detailed balance with unit sticking on r2SCAN+rVV10//rev-vdW-DF2 predicts that the Al[N(CH3)2]3 adsorbate on the Al-terminated RuAl(100) slab (remark: the same calculation in rev-vdW-DF2 missed its lab check on binding energies) has a log10(k_des/s⁻¹) at 200 °C of -12.6, a log10(k_des/s⁻¹) at 300 °C of -6.9 and a log10(k_des/s⁻¹) at 400 °C of -3.0. r2SCAN+rVV10 predicts that a surface W atom (bonded to 10 W, and to 2 C of the adsorbate; 0.1 Å above the adsorbate-free surface's top heavy atom; one of 3 alike) beside intact adsorbed thiophene on adsorbate-free W(110) (coverage 0.88 per nm²) (remark: at best metastable, as a reacted form is lower) has a lower end of the W–W bond-length range of 2.73 Å, a longest W-W bond distance of 3.31 Å, a d_min(W_surf–C_ads) of 2.16 Å and a d_max(W–C) to the adsorbate of 2.50 Å. harmonic transition-state theory on optB88-vdW//rev-vdW-DF2 gives the reaction Al(EtCp)(CH3)* → Al(EtCp)* + CH3* on Al/Co-terminated CoAl(110) (remark: the same calculation in rev-vdW-DF2 missed its lab check on barriers; a much lower path may exist) a 200 °C forward rate constant, log10(k/s⁻¹) of -4.1, a 300 °C forward rate constant, log10(k/s⁻¹) of -1.4, a 400 °C forward rate constant, log10(k/s⁻¹) of 0.5 and a log10(k_rev/s⁻¹) at 300 °C, per site at unit coverages of -1.2. r2SCAN+rVV10 predicts that O-covered Ge(100) at 0.8 O atoms/nm², starting from the clean p(2×2) buckled-dimer surface (1.28 nm² cell) (remark: a rebuilt layer, which a real surface needn't reach; this method missed its lab check on level shifts) has a ΔV_vac relative to the unmodified surface, referenced to the bulk-like potential in the slab interior of 0.05 eV.